{"formula": "Rh2AgB", "sg": "P-3m1, No. 164", "xc": "DFT (r2SCAN)", "nearest-neighbour bond length d(Rh–B) [Å]": 2.09, "nearest-neighbour bond length d(Rh–Ag) [Å]": 2.84}
{"formula": "C17H20O", "sg": "Cc, No. 9", "xc": "r2SCAN+rVV10", "mean atomic volume [Å³ per atom]": 8.4}
{"formula": "Pd3Pt2Cu3", "sg": "Immm, No. 71", "xc": "DFT (r2SCAN)", "average net Bader charge per Pd atom [e]": -0.14, "average net Bader charge per Pt atom [e]": -0.25, "average net Bader charge per Cu atom [e]": 0.31}
{"formula": "In2Sn3Br8", "sg": "C2/m", "xc": "r2SCAN+rVV10", "energy above hull (E_hull) [meV per atom]": 72, "cohesion energy [eV/atom]": 2.86, "mass density [g/cm^3]": 4.40, "formation energy per atom including spin-orbit coupling [eV/atom]": -0.729}
{"formula": "HoAuAl", "sg": "Pnma", "xc": "DFT (r2SCAN)", "lightness in the CIE L*a*b* color space": 78, "a* coordinate in CIELAB color space": 3, "b*": 8, "colour coordinate C* (CIELAB)": 9}
{"formula": "MgNi2Al2", "sg": "P4/mbm, No. 127", "xc": "DFT (r2SCAN)", "Bader volume averaged over Mg sites [Å³]": 6.0, "Bader volume averaged over Ni sites [Å³]": 22.1, "Bader volume averaged over Al sites [Å³]": 8.6}
{"formula": "SrRuIrO6", "sg": "P312, No. 149", "xc": "DFT (r2SCAN)", "VB1–VB2 splitting in the spin channel of the VBM [eV]": 0.09}
{"formula": "K5CoO2Te", "sg": "P4/mmm, No. 123", "xc": "r2SCAN+rVV10 shifted to the HSE06 gap", "refractive index at 589 nm (E ⊥ c)": 2.09, "refractive index along the c axis at 589 nm": 1.85}
{"formula": "LaMgIn3", "sg": "I-4m2", "xc": "DFT (r2SCAN)", "density of states at the Fermi energy [per eV per atom]": 0.59}
{"formula": "C15H10Cl2O", "sg": "P-1, No. 2", "xc": "r2SCAN + SOC", "spin splitting of the valence band [meV]": 0.00, "coefficient α of the SOC-induced valence-band spin splitting [eV Å]": 0.00, "conduction-band spin splitting [meV]": 0.00, "SOC-induced spin-splitting parameter α (conduction band) [eV Å]": 0.00}
{"formula": "Ac2AuO2", "sg": "I4/mmm, No. 139", "xc": "DFT (r2SCAN)", "D(EF) with spin-orbit interaction [per eV per atom]": 0.35}
{"formula": "ThCr2Si2-type BaPd2As2", "sg": "I4/mmm, No. 139", "xc": "DFT (r2SCAN)", "density of states at the Fermi energy [per eV per atom]": 0.43}
{"formula": "Y5P4Se", "sg": "Immm, No. 71", "xc": "DFT (r2SCAN)", "interband ε2 at 3 eV": 8.5, "interband ε2 at 5 eV": 8.7}
{"formula": "Sr3FeSn2O9", "sg": "P-3m1, No. 164", "xc": "hybrid DFT (HSE06)", "theoretical spin-resolved band gap (one channel) [eV]": 3.51}
{"formula": "Ca2AuP2", "sg": "C2/m", "xc": "DFT (r2SCAN)", "K0 [GPa]": 67}
{"formula": "TlAcTe2", "sg": "R-3m", "xc": "r2SCAN+rVV10", "formation energy from the elements [eV/atom]": -1.33}
{"formula": "CaCrF4", "sg": "I4/mcm, No. 140", "xc": "r2SCAN+U shifted to the HSE06 gap", "photon energy hν at the 1 per micron onset of direct absorption [eV]": 5.63, "theoretical offset of the absorption onset above the band gap [eV]": 1.14, "photon energy hν at the 10 per micron onset of direct absorption [eV]": 9.45, "direct absorption coefficient at 589 nm [per μm]": 0.00, "theoretical maximum power conversion efficiency of a 0.5 μm thick solar cell from direct absorption [%]": 0.0}
{"formula": "YSc2Fe", "sg": "P21/m, No. 11", "xc": "DFT (r2SCAN)", "N_4d(EF) of Y in states/(eV·Y atom)": 0.70, "N_3d(EF) of Sc in states/(eV·Sc atom)": 0.68, "N_3d(EF) of Fe in states/(eV·Fe atom)": 0.42}
{"formula": "AgPSe", "sg": "Pnma, No. 62", "xc": "DFT (r2SCAN)", "interband ε2 at 3 eV": 11, "interband ε2 at 5 eV": 8.1}
{"formula": "Nb4FeSi", "sg": "P4/mcc, No. 124", "xc": "DFT (r2SCAN)", "remark": "metallic, and in good metals electrons carry most of the heat", "bulk modulus divided by modulus of rigidity": 1.90, "P-wave velocity VP [km/s]": 6.39, "transverse elastic wave velocity vt [km/s]": 3.56, "Debye sound velocity vD [km/s]": 3.96, "Debye temperature [K]": 466, "κL,min [W/m·K]": 1.2}
{"formula": "C12H10Li2O6", "sg": "C2/c", "xc": "r2SCAN+rVV10", "conduction-band effective mass at 20° from the c axis [m_0]": 2.0, "electron effective mass at 4° from [101] [m_0]": 2.8, "electron effective mass me* along the b direction [m_0]": 5.0}
{"formula": "GdCd2", "sg": "P6/mmm, No. 191", "xc": "DFT (r2SCAN)", "N_5d(EF) of Gd in states/(eV·Gd atom)": 1.16, "N_4f(EF) of Gd in states/(eV·Gd atom)": 0.042, "N_4d(EF) of Cd in states/(eV·Cd atom)": 0.011}
{"formula": "TlRhCl6", "sg": "C2, No. 5", "xc": "r2SCAN+rVV10", "electron effective mass m* [m_0]": 2.00}
{"formula": "CaAgAlF6", "sg": "P-31c", "xc": "DFT (r2SCAN)", "mean atomic volume [Å³ per atom]": 13.3}